Simulation summary

Compound, System, Theory, Remark, Result
pair of neutral Zr and Sn atoms in vacuum, "lowest electronic state found, spin-unrestricted", scalar-relativistic PBE0, unlike r2SCAN's, 2M_S at R = 0.45 Å 2; 2M_S at R = 2.4 Å 0.00
pair of neutral Xe and Re atoms in vacuum, "lowest electronic state found, spin-unrestricted", scalar-relativistic PBE0, unlike r2SCAN's, 2M_S at R = 1.4 Å 1
pair of neutral Na and Sc atoms in vacuum, "lowest electronic state found, spin-unrestricted", scalar-relativistic LDA, unlike r2SCAN's, 2M_S at R = 0.125 Å 0.00; 2M_S at R = 0.15 Å 0.00; 2M_S at R = 1 Å 2; 2M_S at R = 1.1 Å 2; 2M_S at R = 1.2 Å 2
pair of neutral Cu and I atoms in vacuum, "lowest electronic state found, spin-unrestricted", scalar-relativistic r2SCAN, -, 2M_S at R = 0.9 Å 0.00; 2M_S at R = 1 Å 0.00; 2M_S at R = 1.1 Å 0.00; 2M_S at R = 1.2 Å 0.00; 2M_S at R = 1.3 Å 0.00; 2M_S at R = 1.4 Å 0.00
pair of neutral Cu and Lu atoms in vacuum, "lowest electronic state found, spin-unrestricted", scalar-relativistic MP2, unlike r2SCAN's, 2M_S at R = 1.6 Å 0.00; 2M_S at R = 1.8 Å 0.00
pair of neutral As and Au atoms in vacuum, "lowest electronic state found, spin-unrestricted", scalar-relativistic r2SCAN, -, 2M_S at R = 0.8 Å 0.00; 2M_S at R = 0.9 Å 0.00; 2M_S at R = 1 Å 2; 2M_S at R = 1.1 Å 2; 2M_S at R = 1.2 Å 2; 2M_S at R = 1.3 Å 2
pair of neutral Ne and Y atoms in vacuum, "lowest electronic state found, spin-unrestricted", scalar-relativistic r2SCAN, -, 2M_S at R = 1.1 Å 1; 2M_S at R = 1.2 Å 1; 2M_S at R = 1.3 Å 1; 2M_S at R = 1.4 Å 1; 2M_S at R = 1.5 Å 1; 2M_S at R = 1.6 Å 1
pair of neutral Ba and La atoms in vacuum, "lowest electronic state found, spin-unrestricted", scalar-relativistic MP2, unlike r2SCAN's, 2M_S at R = 1.4 Å 1; 2M_S at R = 1.6 Å 3; 2M_S at R = 2.4 Å 1; 2M_S at R = 2.6 Å 1; 2M_S at R = 2.8 Å 1
pair of neutral H and Bi atoms in vacuum, "lowest electronic state found, spin-unrestricted", scalar-relativistic r2SCAN, -, 2M_S at R = 0.7 Å 2; 2M_S at R = 0.8 Å 2; 2M_S at R = 0.9 Å 2; 2M_S at R = 1 Å 2; 2M_S at R = 1.1 Å 2; 2M_S at R = 1.2 Å 2
pair of neutral Ru and Pb atoms in vacuum, "lowest electronic state found, spin-unrestricted", scalar-relativistic CCSD(T), unlike r2SCAN's, 2M_S at R = 1 Å 0.00; 2M_S at R = 1.1 Å 0.00; 2M_S at R = 1.2 Å 0.00
pair of neutral N and Lu atoms in vacuum, "lowest electronic state found, spin-unrestricted", scalar-relativistic Hartree-Fock, unlike r2SCAN's, 2M_S at R = 0.2 Å 2; 2M_S at R = 0.25 Å 2; 2M_S at R = 0.3 Å 2; 2M_S at R = 0.35 Å 2; 2M_S at R = 0.4 Å 2; 2M_S at R = 0.45 Å 2
isolated system of two neutral lithium atoms, "lowest electronic state found, spin-unrestricted", scalar-relativistic r2SCAN, -, 2M_S at R = 0.25 Å 0.00; 2M_S at R = 0.3 Å 0.00; 2M_S at R = 0.35 Å 0.00; 2M_S at R = 0.4 Å 0.00; 2M_S at R = 0.45 Å 0.00; 2M_S at R = 0.5 Å 2
pair of neutral Ca and Sb atoms in vacuum, "lowest electronic state found, spin-unrestricted", scalar-relativistic Hartree-Fock, unlike r2SCAN's, 2M_S at R = 0.25 Å 3; 2M_S at R = 0.3 Å 3; 2M_S at R = 0.45 Å 3
pair of neutral Si and Zr atoms in vacuum, "lowest electronic state found, spin-unrestricted", scalar-relativistic MP2, unlike r2SCAN's, 2M_S at R = 1.3 Å 0.00; 2M_S at R = 1.4 Å 0.00; 2M_S at R = 1.5 Å 0.00; 2M_S at R = 2.2 Å 2
pair of neutral Kr and Re atoms in vacuum, "lowest electronic state found, spin-unrestricted", scalar-relativistic r2SCAN, -, 2M_S at R = 0.8 Å 1; 2M_S at R = 0.9 Å 1; 2M_S at R = 1 Å 3; 2M_S at R = 1.1 Å 1; 2M_S at R = 1.2 Å 1; 2M_S at R = 1.3 Å 1
pair of neutral Na and W atoms in vacuum, "lowest electronic state found, spin-unrestricted", scalar-relativistic r2SCAN, -, 2M_S at R = 0.6 Å 3; 2M_S at R = 0.7 Å 1; 2M_S at R = 0.8 Å 1; 2M_S at R = 0.9 Å 1; 2M_S at R = 1 Å 1; 2M_S at R = 1.1 Å 3
an isolated pair of neutral Cr and Mo atoms, "lowest electronic state found, spin-unrestricted", scalar-relativistic Hartree-Fock, unlike r2SCAN's, 2M_S at R = 0.5 Å 2
pair of neutral Be and Bi atoms in vacuum, "lowest electronic state found, spin-unrestricted", scalar-relativistic r2SCAN, -, 2M_S at R = 0.45 Å 1; 2M_S at R = 0.5 Å 1; 2M_S at R = 0.6 Å 1; 2M_S at R = 0.7 Å 1; 2M_S at R = 0.8 Å 1; 2M_S at R = 0.9 Å 1
pair of neutral Ar and Ru atoms in vacuum, "lowest electronic state found, spin-unrestricted", scalar-relativistic CCSD(T), "less sure, as one determinant describes the pair poorly; unlike r2SCAN's", 2M_S at R = 2.2 Å 2
pair of neutral He and Ca atoms in vacuum, "lowest electronic state found, spin-unrestricted", scalar-relativistic r2SCAN, -, 2M_S at R = 0.6 Å 0.00; 2M_S at R = 0.7 Å 0.00; 2M_S at R = 0.8 Å 0.00; 2M_S at R = 0.9 Å 0.00; 2M_S at R = 1 Å 0.00; 2M_S at R = 1.1 Å 0.00
single uncharged calcium atom in free space, lowest spin-unrestricted state found, scalar-relativistic r2SCAN, -, net number of unpaired spins 0.00; highest occupied orbital energy -3.83 eV
pair of neutral Ag and Ba atoms in vacuum, "lowest electronic state found, spin-unrestricted", scalar-relativistic ωB97M-V, unlike r2SCAN's, 2M_S at R = 0.6 Å 5; 2M_S at R = 0.7 Å 5
pair of neutral Se and W atoms in vacuum, "lowest electronic state found, spin-unrestricted", scalar-relativistic ωB97M-V, unlike r2SCAN's, 2M_S at R = 1.3 Å 2; 2M_S at R = 1.4 Å 2; 2M_S at R = 1.5 Å 2; 2M_S at R = 1.6 Å 2; 2M_S at R = 1.8 Å 2; 2M_S at R = 2 Å 2
pair of neutral Xe and Hf atoms in vacuum, "lowest electronic state found, spin-unrestricted", scalar-relativistic r2SCAN, -, 2M_S at R = 0.4 Å 2; 2M_S at R = 0.5 Å 2; 2M_S at R = 0.6 Å 0.00; 2M_S at R = 0.7 Å 0.00; 2M_S at R = 0.8 Å 0.00; 2M_S at R = 0.9 Å 0.00